Calculated properties

MnAu₂Ga (Fm-3m, #225) by PBEsol => density of states within about 0.2 eV of the Fermi energy 0.403 states/eV per atom, average vF 7.949 10⁵ m/s, spin polarization around the Fermi energy -18.97 %, max. atomic spin moment ms 3.843 μ_B